Computed values

| Compound | Symmetry | System | Functional | Remark | Result |
|---|---|---|---|---|---|
| Fe5Co2 | C2/m | - | EAM (force field) | without LO-TO splitting | maximum zone-center phonon frequency (no LO-TO splitting) 310 cm-1 |
| AgCaCl6 | R-3m, No. 166 | - | SevenNet-0 (machine-learned potential) | - | mean atomic volume 29.4 Å^3/atom |
| HfO8Ta2Ti | P2/m, No. 10 | at 7.5 GPa | DFT-r2SCAN | - | mean atomic volume 11.4 Å^3/atom |
| Pb3S4SrTe4Zr2 | Amm2, No. 38 | in the Ba3SrZr2S4Te4 lattice | DFT-PBEsol | doubtful: the gap is so narrow that the bands may be inverted | directional harmonic mean hole mass ⟨1/m_h*⟩⁻¹ 0.496 m₀ |
| CaNiO | P42/mmc, No. 131 | in the CaNiN lattice | DFT-r2SCAN | - | G_Hill 51.63 GPa; Hill-averaged Young's modulus 133.4 GPa; single-crystal elastic constant C11 322.4 GPa; single-crystal elastic constant C12 60.87 GPa; single-crystal elastic constant C33 127.0 GPa; single-crystal elastic constant C44 34.35 GPa |
| ε-nickel nitride | - | under uniaxial strain of -3% in the [11-20] direction, other dimensions fixed | PET-MAD-S 1.6 (machine-learned potential) | - | elastic strain energy 8.708 meV per atom; stress along the uniaxial loading direction (positive for tension) -9.998 GPa |
| C4H6N6S3 | C2/c | - | r2SCAN+D3(BJ) | doubtful | electron band mass 4.79 m₀ |
| Co3Ni4 | R3, No. 146 | - | MEAM (force field) | - | mean atomic volume 11.0 Å^3/atom |
| Li2CaGeSe4 | I-42m | - | AM05 | - | formation enthalpy -1.06 eV/atom |
| Hf4Co2Cu | R-3m | +1.2% uniaxial strain along [0001] | DFT-r2SCAN | - | mean transverse normal strain -0.420 % |
| F11O5Sb7 | C2, No. 5 | - | DFT-PBEsol | - | mean atomic volume 14.6 Å^3/atom |
| Ba2OS | Pmma, No. 51 | 50% unlike-species pairs, P2/m ordering | DFT-HSE06 | - | mean atomic volume 26.0 Å^3/atom |